Computed values

La2RhAgGa (P21/m)
functional: r²SCAN
closest Rh–Ga contact distance: 2.48 Å
closest Ag–Ga contact distance: 2.68 Å
closest La–Rh contact distance: 2.88 Å

tetragonal Cu3 Ir1 Sc4 (P4/mmm, no. 123)
functional: r²SCAN
closest Sc–Cu contact distance: 2.79 Å
closest Sc–Ir contact distance: 2.79 Å

Y2Rh3PtSi4 (P-4m2)
functional: r²SCAN
closest Rh–Si contact distance: 2.35 Å
closest Pt–Si contact distance: 2.45 Å
closest Y–Rh contact distance: 3.10 Å

monoclinic Ba5 Ca4 Sr4 (Cm, no. 8)
functional: r²SCAN
nearest-neighbour Ca–Ca distance: 3.77 Å
closest Sr–Ca contact distance: 4.00 Å
closest Ba–Ca contact distance: 4.14 Å
nearest-neighbour Ba–Ba distance: 4.36 Å

cubic Cr1 O6 Ra2 U1 (Fm-3m, no. 225)
functional: r2SCAN+U
closest Cr–O contact distance: 2.05 Å
closest U–O contact distance: 2.16 Å
closest Ra–O contact distance: 2.98 Å

CaV4O4(PO4)4 (P-1)
functional: r2SCAN+U
closest P–O contact distance: 1.52 Å
closest V–O contact distance: 1.74 Å
closest Ca–O contact distance: 2.26 Å

rhombohedral Br6 K1 Na2 Sb1 (R3, no. 146)
functional: r2SCAN+rVV10
closest Sb–Br contact distance: 2.78 Å
closest Na–Br contact distance: 2.89 Å
closest K–Br contact distance: 3.17 Å

monoclinic Ir3 Rh7 (C2/m, no. 12)
functional: r²SCAN
closest Rh–Ir contact distance: 2.67 Å
nearest-neighbour Rh–Rh distance: 2.69 Å

Sr5Ge4 (C2/m)
functional: r²SCAN
nearest-neighbour Ge–Ge distance: 2.63 Å
closest Sr–Ge contact distance: 3.22 Å

Ho3Al5O12 garnet
functional: r²SCAN
closest Al–O contact distance: 1.76 Å
closest Ho–O contact distance: 2.30 Å

monoclinic Co5 La1 O15 Sr4 (C2, no. 5)
functional: r2SCAN+U
closest Co–O contact distance: 1.77 Å
closest La–O contact distance: 2.60 Å
closest Sr–O contact distance: 2.65 Å

C14H14Sn (P-1)
functional: r2SCAN+rVV10
closest C–H contact distance: 1.08 Å
nearest-neighbour C–C distance: 1.37 Å
closest Sn–C contact distance: 2.15 Å

triclinic C17H13N3O6 (P-1, no. 2)
functional: r2SCAN+rVV10
closest C–H contact distance: 1.08 Å
closest O–N contact distance: 1.22 Å
nearest-neighbour C–C distance: 1.37 Å

GdScBr6 (C2)
functional: r2SCAN+rVV10
closest Sc–Br contact distance: 2.65 Å
closest Gd–Br contact distance: 2.81 Å

tetragonal As3 La2 Rh4 Sc1 (P-4m2, no. 115)
functional: r²SCAN
closest Rh–As contact distance: 2.47 Å
closest Sc–Rh contact distance: 2.64 Å
closest La–As contact distance: 3.15 Å

tetragonal Cu1 Ge3 Ir4 Y2 (P-4m2, no. 115)
functional: r²SCAN
closest Ir–Ge contact distance: 2.40 Å
closest Ir–Cu contact distance: 2.48 Å
closest Y–Ir contact distance: 3.14 Å